1. NH2/NH-terminated amorphous Si3N4 (4.3 NH2/nm², 4.3 NH/nm²), reaction [C2H3O2]* + HfCp2Me2 → Me* + [C2H3O2]Hf(C5H5)2Me (HfCp2Me2 = bis(cyclopentadienyl)dimethylhafnium) at a full inhibitor layer of acetic acid (bound by AcOH + NH2* → C2H3O2* + NH3; 4.3 per nm²), less one molecule per cell,, at a gas pressure of 10 Pa, in a 1.16 nm² simulation cell: transition-state theory on ωB97M-V//r2SCAN+rVV10 (remark: not checked against measurements; its edge-sharing tetrahedra may be unusually reactive; one patch of a glass that a learned potential made; the slab has a lower form; with estimated vibrations) log10 of the net rate per site in s⁻¹ at 150 °C, for this reaction in the absence of competing ones -18.9, log10 of the net rate per site in s⁻¹ at 250 °C, for this reaction in the absence of competing ones -15.9, log10 of the net rate per site in s⁻¹ at 350 °C, for this reaction in the absence of competing ones -13.9
2. Si(SiCl3) + Cl⁺ + 2e⁻ channel in the electron ionization of gas-phase Si(SiCl3)Cl: r2SCAN-D4//ωB97X-D3(BJ) (remark: not checked against measurements) thermochemical onset at 0 K 17.11 eV
3. Si(100)-(2×1), with one H on each dimer atom, etch step (*Si)2SiCl2 → the surface without it + SiCl2(g) (SiCl2 leaving; once the site has reacted with 1 HCl), 1.18 nm² cell: HSE06-D3(BJ)//r2SCAN+rVV10 with a ωB97M-V cluster correction (remark: r2SCAN+rVV10 missed its lab check on desorption) reaction energy to the separated products 3.55 eV, E_des of the gaseous product 0.55 eV
4. (2×2)-O_hcp/Ru(0001) at θ_O = 0.25, N atom (bonded to 2 C and Zr, and to Ru of the surface; one of 2 alike) of intact adsorbed Zr(NMe2)4, θ = 0.99 nm⁻²: RPBE ΔSCF on r2SCAN+rVV10 geometries (remark: its lab check passed, but had no case like this) BE(N 1s) relative to the Fermi edge with single-line experimental calibration 397.59 eV
5. reaction Al(Me-amd)(CH3)2* → Al(Me-amd)(CH3)* + CH3* on Al-terminated RuAl(100), Me-amd: N,N'-dimethylacetamidinate: optB88-vdW//rev-vdW-DF2 (remark: this method puts whole depositions too far uphill) ΔE_rxn (species adsorbed separately) 0.00 eV
6. H3PO4-mediated Si–N bond cleavage in the SiF3-NH2 cluster model of SiN_x in water, extra explicit waters: 3, etchant: 1 M, mechanism: associative: LC-ωPBE-D3(BJ)/SMD//B3LYP-D4 (remark: this method missed its lab check) ΔG of the reactant complex vs. separated reactants (25 °C) 31.0 kJ mol⁻¹, Gibbs energy change from the separated reactants to the first intermediate (adduct) at 25 °C 15.9 kJ mol⁻¹, Gibbs free energy of the second intermediate (adduct) relative to the separated reactants at 25 °C -41.1 kJ mol⁻¹, Gibbs energy ΔG of transition state 3 (silicon–oxygen bond formation) at 25 °C with respect to the reactants at infinite separation -11.2 kJ mol⁻¹, Int3 adduct free energy vs. free reactants (25 °C) -60.1 kJ mol⁻¹, Gibbs energy of the fourth transition state relative to the separated reactants (Si-N breaks and 4 H transfers, 25 °C) 10.8 kJ/mol
7. monoclinic O2Zr (space group P2_1/c), La_Zr center, charge +2, spin 3/2, about C1 symmetry, nucleus: O with 2 Zr at 2.06 to 2.24 Å, 1 O at 2.31 Å and 1 La at 2.37 Å, 6.0 Å from the atom with the most spin, mean of 2 alike: HSE06 hybrid DFT (remark: a lower, rearranged state exists) ¹⁷O isotropic hyperfine coupling constant -20.2 MHz, anisotropic part b of the ¹⁷O hyperfine interaction (A∥ = a_iso + 2b) -27.1 MHz, e²qQ/h for ¹⁷O -8.73 MHz, EFG asymmetry parameter η 0.17, spin-up minus spin-down electron count in the atom's Voronoi cell 0.509 electrons, s-orbital spin population in the atom's PAW sphere 0.011 electrons
8. the gas-phase dissociative electron attachment e⁻ + TiOBr → TiO⁻ + Br: CCSD(T)//ωB97X-D3(BJ) (remark: not checked against measurements; some of this molecule's thresholds have a large triples correction) thermochemical onset at 0 K 2.70 eV
9. a-SiO2 (4.1 OH/nm²), reaction OH* + BuPO3H2 → O2P(OH)Bu* + H2O (BuPO3H2 = butylphosphonic acid), at a gas pressure of 10 Pa, in a 1.45 nm² simulation cell: transition-state theory on ωB97M-V//r2SCAN+rVV10 (remark: r2SCAN+rVV10 missed its lab check on sticking probabilities; one patch of a glass that a learned potential made; the slab has a lower form) Arrhenius activation energy of the surface reaction starting from the adsorbed state at 250 °C 0.97 eV, log10(k/s⁻¹) from the adsorbed state at 250 °C 2.8, log10 of the back-reaction rate constant in s⁻¹ at 250 °C 4.3, log10 of the reactive sticking coefficient at 250 °C -3.5
10. clean W(110) surface, reaction HfCp(NMe2)3 → C11H22HfN3* + H* (by C-H scission; HfCp(NMe2)3 = (cyclopentadienyl)tris(dimethylamido)hafnium) at a full inhibitor layer of acetic acid (bound by AcOH → C2H3O2* + ½ H2; 7.4 per nm²), surface cell area 1.48 nm²: optB88-vdW//r2SCAN+rVV10 (remark: not checked against measurements; from a constrained structure, not a true saddle; the inhibitors move aside, over an unknown barrier) transition-state energy relative to the separated reactants 3.67 eV, surface reaction barrier starting from the adsorbed state 4.46 eV, ΔETS, inhibited minus uninhibited surface, each at its best site 6.19 eV
11. C (space group Fd-3m), As on C's site next to a vacancy of C, charge +1, spin 1, about D3d symmetry, nucleus: C with 4 C at 1.54 to 1.56 Å, 2.46 Å from the atom with the most spin, mean of 6 alike: HSE06 hybrid DFT smallest-magnitude principal value of the ¹³C hyperfine tensor 2.40 MHz, A(¹³C) principal value (second largest in magnitude) 2.40 MHz, ¹³C hyperfine tensor eigenvalue with the largest absolute value 6.01 MHz, core-polarization correction to the ¹³C Fermi-contact hyperfine coupling -1.25 MHz
12. Ge dangling bond (backed by three Ge) with added F near the interface of nitrided GeO2 on Ge(001), at a depth of 0.9 Å in the Ge from interface 1: HISS (remark: one site in one model; the site was built around H, so may be tight; a lower structure may be missing; not checked against measurements) energy required to remove the F atom to a free neutral atom at fixed defect charge 0 4.34 eV, fluorine binding energy referenced to the free atom for a Fermi level at the germanium valence band edge (positive when bound) 4.34 eV, F binding energy with respect to the isolated atom, Fermi energy at the centre of the Ge band gap (positive if binding is favourable) 4.14 eV, E_bind (isolated F atom reference, EF = E_CBM(Ge), > 0 if bound) 3.68 eV
13. gaseous HfMe(NMe2)2, name: bis(dimethylamido)(methyl)hafnium: ωB97X-D3(BJ) centre-to-ligand Hf–C distance 2.247 Å, centre-to-ligand Hf–N distance 2.029 Å, minimum bond angle θ(C–Hf–N) 117 degrees, ∠(C–Hf–N)_max 120 degrees, angle subtended at Hf by two N atoms 123 degrees
14. ZrN (space group Fm-3m), dissolved Ti, rich limits set by the pure elements or spontaneous vacancies, ignoring other compounds: optB86b-vdW on r2SCAN geometries (remark: not checked against measurements) Zr-rich equilibrium activation enthalpy of interstitial diffusion, with its most stable site as the zero of energy 8.64 eV, N-rich equilibrium activation enthalpy of interstitial diffusion, with its most stable site as the zero of energy 11.46 eV
15. monoclinic HfO2 (space group P21/c), C on O's site next to interstitial H, in its lowest form at each charge: r2SCAN meta-GGA (remark: not checked against measurements) lowest of the three principal elastic dipole components, charge +1, Fermi level pinned to the VBM (positive = lattice dilation) -0.6 eV, intermediate principal value of the elastic dipole tensor (positive = expansive) for charge state +1, Fermi level at the VBM 5.7 eV, maximum eigenvalue of the elastic dipole tensor Pij for q = +1 and EF = E_VBM (positive = expansive) 9.4 eV
16. polar orthorhombic ZrO2 (space group 29) with a cation-site Si fraction of 6.25%, uniform switching with polar-spacer interchange, (111) film, ε_biax = -1%, one quasirandom Zr30Si2O64 cell: r2SCAN meta-GGA (remark: not checked against measurements) barrier height for polarization switching 9.9 meV per formula unit, energy difference between the reversed and initial states at fixed dopant positions 2.5 meV per formula unit, spontaneous polarization Ps (half the switched charge along c) 38.1 μC/cm2
17. bare CoSi2(111), ending in a Si-Co-Si trilayer, N atom (bonded to O, and to 2 Si and Co of the surface) of intact adsorbed NO, coverage 0.91 per nm²: PBEsol ΔSCF on r2SCAN+rVV10 geometries (remark: its lab check passed, but had no case like this) BE(N 1s) relative to the Fermi edge with single-line experimental calibration 399.17 eV
18. rearranged SiHBrI2⁺ → SiBrI2⁺ + H (gas phase): ωB97M-V//ωB97X-D3(BJ) (remark: not checked against measurements) E_diss at 0 K 1.60 eV
19. amorphous InGaZnO4 of low density (5.53 g/cm³), In atom (bonded to 6 O; 3.89 Å from the defect) at an O vacancy (charge +2; the missing O was bonded to 2 In and 1 Zn; nearest metals In at 2.2 Å, In at 2.4 Å, Zn at 2.6 Å, Zn at 3.7 Å and Zn at 3.7 Å): LAK on r2SCAN geometries (remark: such values missed their lab check, which had only other elements; a learned potential made the glass) ¹¹⁵In quadrupolar coupling constant C_Q -98 MHz
20. clean TiN (100) facet, inhibitor layer of benzenethiol (bound by PhSH → C6H5S* + ½ H2), surface cell area 1.78 nm²: r2SCAN+rVV10 (remark: this method missed its lab check on layers' densities and losses) reaction energy per added molecule from 0 to 0.6 per nm² -2.12 eV, reaction energy per added molecule from 0.6 to 1.1 per nm² -2.15 eV, reaction energy per added molecule from 1.1 to 1.7 per nm² -2.20 eV, reaction energy per added molecule from 1.7 to 2.2 per nm² -2.30 eV, reaction energy per added molecule from 2.2 to 2.8 per nm² -1.06 eV, reaction energy per added molecule from 2.8 to 3.4 per nm² -0.89 eV
21. gas-phase DEA reaction WOCl3 + e⁻ → WCl3⁻ + O: PBE0-D3(BJ)//ωB97X-D3(BJ) (remark: not checked against measurements) thermochemical onset at 0 K 5.05 eV
22. C4RuSc3 (space group C2/m), crystal structure from r²SCAN, cell edges b, c, a in order of increasing length: LAK + Boltzmann transport with a constant mean free path (remark: the same calculation in r2SCAN missed its lab check; the mean Hall coefficient's sign depends on the scattering that is assumed; so anisotropic that a polycrystal's value can lie far from the mean) directional mean of the ordinary Hall coefficient for ωcτ ≪ 1 at 295 K (RH < 0 for electrons) -1.27 ×10⁻¹⁰ m³/C
23. perovskite-structured CaHfO3, (001) film, +2% epitaxial strain, P21/m structure, pseudocubic cell with a ≤ b: DFT (PBEsol) (remark: the same calculation in r2SCAN+rVV10 missed its lab check; r2SCAN+rVV10 missed a lab check of how strain shifts anatase's soft mode) soft phonon frequency for polarization along a 102 1/cm, soft-mode frequency ωs in the b direction 73 1/cm, wavenumber of the soft transverse optical phonon polarised along c 160 1/cm, soft-mode fraction of the ionic dielectric constant along a 0.24, relative contribution of the soft mode to the lattice dielectric constant along b 0.52, fractional soft-mode contribution to ε_ion along c 0.13
24. a regular Si-O bond near the interface of nitrided SiO2 on 4H-SiC(11-20), 0.7 Å into the amorphous SiO2 from interface 1, total charge 0, reaction: Si-O + H2 → Si-H + H-O: HSE06 + transition-state theory with a kT/h prefactor (remark: one path at one site in one model; not checked against measurements) lg(kf/s⁻¹), ZPE-corrected, at 125 °C -17.9, lg(kf/s⁻¹), ZPE-corrected, at 400 °C -5.1, log10 of the ZPE-corrected reverse rate constant in s⁻¹ at 125 °C 7.1, log10 of the ZPE-corrected reverse rate constant in s⁻¹ at 400 °C 9.7